Computed values

compound, symmetry, case, method, computed band gap [eV]
YZn2Si, Amm2, on the lattice of YZn2Ga, DFT-HSE06, 0.0